DFT results

- the aqueous cleavage of the Ge-Ge bond of Ge(GeH3)F2-GeH3 (a cluster model of germanium) by OH⁻, 3 further explicit waters, etchant at 1 mol/L, associative path: LC-ωPBE-D3(BJ)/SMD//B3LYP-D4 (remark: this method missed its lab check; no saddle was found, so a constrained structure stands in for it) ΔG‡ of TS2 (Ge–Ge scission, 25 °C) measured from the separated reactants 74.4 kJ mol⁻¹
- aqueous cleavage of the Si-Si bond of Si(AsH2)(SiH3)(OH)-SiH3 (a cluster model of silicon with arsenic) by water, in neat water with 3 additional explicit waters, direct route without adduct formation: LC-ωPBE-D3(BJ)/SMD//B3LYP-D4 (remark: this method missed its lab check; in ωB97M-V/SMD it lies below a neighboring minimum, so is no barrier from that side) Gibbs free energy change from the isolated reactants to the second transition state (involving 3 H transfers) at 25 °C 101.3 kJ mol⁻¹
- aqueous-phase hydrolysis of the Si-O linkage by water in the Si(OH)$_2$F-OSi(OH)$_3$ cluster representing SiO$_2$, microsolvated by 3 additional waters, in pure water, associative channel: ωB97M-V/C-PCM//B3LYP-D4 (remark: this method missed its lab check; in ωB97M-V/SMD it lies below a neighboring minimum, so is no barrier from that side) ΔG of TS2 vs. separated reactants (H transfer, 25 °C) 49.7 kJ mol⁻¹, ΔG‡ for H transfer via TS3 measured from the separated reactants at 25 °C 50.5 kJ mol⁻¹
- aqueous cleavage of the Si-O bond of SiH-O at a corner of the cage Si4O6, whose other corners bear H (a cluster model of hydrogen silsesquioxane) by OH⁻, microsolvated by 3 extra waters, 1 mol/L etchant, associative route: ωB97M-V/SMD//B3LYP-D4 (remark: this method missed its lab check; in ωB97M-V/SMD it lies below a neighboring minimum, so is no barrier from that side) Gibbs free energy change from the isolated reactants to the second transition state (involving 2 H transfers) at 25 °C 26.0 kJ mol⁻¹
- the aqueous cleavage of the Ge-Ge bond of Ge(GeH3)2F-GeH3 (a cluster model of germanium) by F⁻, 3 further explicit waters, etchant at 1 mol/L, associative path: ωB97M-V/SMD//B3LYP-D4 (remark: this method missed its lab check; the vibrations don't confirm a saddle) Gibbs energy of the second transition state relative to the separated reactants (Ge-O forms and Ge-Ge breaks, 25 °C) 116.1 kJ/mol
- cleavage of the Si–N bond of the silicon nitride cluster model Si(NH$_2$)$_2$(OH)-NHSiH$_3$ by HF in aqueous solution, microsolvated by 3 extra waters, 1 mol/L etchant, associative route: ωB97M-V/SMD//B3LYP-D4 (remark: this method missed its lab check; in ωB97M-V/SMD it lies below a neighboring minimum, so is no barrier from that side) ΔG of TS2 vs. separated reactants (H transfer, 25 °C) -7.2 kJ mol⁻¹, Gibbs free energy of TS5 (H transfer) relative to the separated reactants at 25 °C -22.2 kJ mol⁻¹, Gibbs energy of the seventh transition state relative to the separated reactants (Si-N breaks, 25 °C) -15.6 kJ/mol
- splitting of the Si–F bond in SiH$_2$(SiH$_3$)–F (a cluster mimicking Si after halogen-based etching) by molecular water under aqueous conditions, microsolvated by 3 additional waters, in pure water, associative channel: LC-ωPBE-D3(BJ)/SMD//B3LYP-D4 (remark: this method missed its lab check; in ωB97M-V/SMD it lies below a neighboring minimum, so is no barrier from that side) Gibbs free energy change from the isolated reactants to the second transition state (involving 2 H transfers) at 25 °C 57.0 kJ mol⁻¹, TS3 free energy relative to infinitely separated reactants (Si–F scission with 2 H transfers, T = 25 °C) 59.5 kJ mol⁻¹
- the aqueous cleavage of the Si-N bond of Si(NHSiH3)2F-NHSiH3 (a cluster model of silicon nitride) by water (helped by ethylenediamine), 3 further explicit waters, etchant at 1 mol/L, associative path: PBE0-D3(BJ)/SMD//B3LYP-D4 (remark: this method missed its lab check; in ωB97M-V/SMD it lies below a neighboring minimum, so is no barrier from that side) ΔG of TS2 vs. separated reactants (H transfer, 25 °C) 26.3 kJ mol⁻¹
- Si–O bond cleavage in Si(OSiH$_3$)$_2$(OH)-OSiH$_3$ (SiO$_2$ cluster model) by HF with H$_3$PO$_4$ in aqueous solution, with 3 extra water molecules treated explicitly, 1 mol L⁻¹ preassembled etchant, via an associative pathway: r2SCAN-D4/SMD//B3LYP-D4 (remark: this method missed its lab check; in ωB97M-V/SMD it lies below a neighboring minimum, so is no barrier from that side) ΔG of TS2 vs. separated reactants (H transfer, 25 °C) 31.4 kJ mol⁻¹
- cleavage of the Si–O bond in Si(OH)$_3$-OH by aqueous HF, no further explicit waters, etchant at 1 mol/L, associative path: PBE0-D3(BJ)/SMD//B3LYP-D4 (remark: this method missed its lab check; in ωB97M-V/SMD it lies below a neighboring minimum, so is no barrier from that side) Gibbs free energy of TS2 (Si–O bond cleavage) relative to the separated reactants at 25 °C 7.7 kJ mol⁻¹
- aqueous-phase hydrolysis of the Ga-As linkage by water in the Ga(OH)$_2$(H$_2$O)-AsH$_2$ cluster representing GaAs, 3 extra explicit H2O, pure water, hydrolysis reaction: LC-ωPBE-D3(BJ)/SMD//B3LYP-D4 (remark: this method missed its lab check; no saddle was found, so a constrained structure stands in for it; includes the metal's uptake of water; the metal may hold too few waters) Gibbs free energy of TS2 (Ga–As bond cleavage) relative to the separated reactants at 25 °C 89.6 kJ mol⁻¹
- Si–O bond cleavage in Si(OH)$_3$-OB(OH)$_2$ (a borosilicate glass cluster model) by HF in aqueous solution, microsolvated by 3 extra waters, 1 mol/L etchant, associative route: DLPNO-CCSD(T)/CBS//B3LYP-D4 plus ωB97M-V/SMD solvation (remark: this method missed its lab check; in ωB97M-V/SMD it lies below a neighboring minimum, so is no barrier from that side) ΔG of TS2 vs. separated reactants (H transfer, 25 °C) 35.2 kJ mol⁻¹, Gibbs free energy of TS3 (Si-O bond cleavage) relative to the separated reactants at 25 °C 32.2 kJ mol⁻¹